* B3 BeS, (001)-plane biaxial strain: -1.5%: DFT (PBEsol) energy relative to the unstrained cell 3.821 meV/atom, mean in-plane stress, positive in tension -2.735 GPa
* trigonal LaScNi2Sn2 in P-3m1, no. 164: SOGGA volume 20.1 Å³ per atom